DFT results

Task: estimate the r2SCAN result for an O atom (bonded to 3 In and 1 Ga; 3.25 Å from the defect) at an O vacancy holding one H (charge +1; as H on metal; the missing O was bonded to 2 In and 1 Ga; nearest metals Ga at 1.9 Å, In at 2.0 Å, In at 2.4 Å, Ga at 3.3 Å and Zn at 3.4 Å) in a-InGaZnO4 (cooling rate 3 K/ps) (remark: not checked against measurements; a learned potential made the glass; without the cell's charged background, about 0.2 eV higher per unit of positive charge; with the core hole its sign may differ).
Answer: initial-state O 1s core-level shift (CLS) from the mean O binding energy in the defect-free film 0.29 eV and O 1s binding energy shift without final-state effects, relative to the same atom in the absence of the defect 0.08 eV

Q: What does r2SCAN give for an O atom (bonded to 1 Ga and 3 Zn; 3.62 Å from the defect) at interstitial H (charge +1; as a hydroxyl; nearest metals Ga at 2.4 Å, Ga at 2.4 Å, Zn at 2.4 Å, Ga at 2.7 Å and Zn at 2.8 Å) in amorphous In-Ga-Zn-O (In:Ga:Zn = 1:2:1) (remark: not checked against measurements; a learned potential made the glass; without the cell's charged background, about 0.2 eV higher per unit of positive charge; with the core hole its sign may differ)?
A: The initial-state O 1s core-level shift (CLS) from the mean O binding energy in the defect-free film is -0.08 eV and the O 1s binding energy shift without final-state effects, relative to the same atom in the absence of the defect is 0.18 eV.

Q: What does r2SCAN give for an O atom (bonded to 2 In and 2 Zn; 2.71 Å from the defect) at interstitial H (charge -1; as H on metal; nearest metals In at 1.8 Å, In at 2.0 Å, In at 2.9 Å, Zn at 3.0 Å and Zn at 3.0 Å) in amorphous In-Ga-Zn-O (In:Ga:Zn = 1:1:2) (remark: not checked against measurements; a learned potential made the glass; usually not the lowest form at this charge; includes a lasting rearrangement of the glass; without the cell's charged background, about 0.2 eV higher per unit of positive charge; with the core hole its sign may differ)?
A: The initial-state O 1s core-level shift (CLS) from the mean O binding energy in the defect-free film is -0.55 eV and the O 1s binding energy shift without final-state effects, relative to the same atom in the absence of the defect is -0.24 eV.

Task: estimate the r2SCAN result for an O atom (bonded to 2 In and 2 Zn; to 3 In and 1 Zn without the defect; 2.64 Å from the defect) at an O vacancy holding one H (charge +1; as H on metal; the missing O was bonded to 3 In and 1 Zn; nearest metals Zn at 1.7 Å, In at 2.2 Å, In at 2.5 Å, In at 2.6 Å and In at 3.4 Å) in amorphous In-Ga-Zn-O (In:Ga:Zn = 3:1:2) (remark: not checked against measurements; a learned potential made the glass; includes a lasting rearrangement of the glass; without the cell's charged background, about 0.2 eV higher per unit of positive charge; with the core hole its sign may differ).
Answer: initial-state O 1s core-level shift (CLS) from the mean O binding energy in the defect-free film -0.40 eV and O 1s binding energy shift without final-state effects, relative to the same atom in the absence of the defect 0.16 eV

Q: What does r2SCAN give for an O atom (bonded to 2 In and 1 Ga; 3.26 Å from the defect) at an O vacancy holding one H (charge -1; as H on metal; the missing O was bonded to 2 In and 1 Zn; nearest metals Ga at 1.1 Å, Zn at 1.8 Å, Zn at 2.0 Å, In at 3.3 Å and Zn at 3.4 Å) in amorphous In-Ga-Zn oxide (In:Ga:Zn = 3:1:1) (remark: not checked against measurements; a learned potential made the glass; it may ionize in a larger cell; metals trap two of the electrons, and in HSE06 such forms are almost never as stable as charge +1; without the cell's charged background, about 0.2 eV higher per unit of positive charge; with the core hole its sign may differ)?
A: The initial-state O 1s core-level shift (CLS) from the mean O binding energy in the defect-free film is -0.09 eV and the O 1s binding energy shift without final-state effects, relative to the same atom in the absence of the defect is -0.38 eV.

Q: What does r2SCAN give for an O atom (bonded to 1 In and 3 Zn; 3.71 Å from the defect) at interstitial H (charge +1; as a hydroxyl; nearest metals Zn at 2.3 Å, Zn at 2.5 Å, Zn at 2.5 Å, In at 2.6 Å and Ga at 2.7 Å) in amorphous In-Ga-Zn-O (In:Ga:Zn = 1:1:4) (remark: not checked against measurements; a learned potential made the glass; without the cell's charged background, about 0.2 eV higher per unit of positive charge; with the core hole its sign may differ)?
A: The initial-state O 1s core-level shift (CLS) from the mean O binding energy in the defect-free film is 0.24 eV and the O 1s binding energy shift without final-state effects, relative to the same atom in the absence of the defect is 0.28 eV.